Computed values

Al3GaN2P2 [P3m1, trigonal], (11-20) face, 7.0 Å film / r2SCAN / mean distance to the closest neighbouring atom: 2.014 Å / vertical distance between the film's topmost and bottommost nuclei: 6.375 Å / minimum interatomic distance: 1.790 Å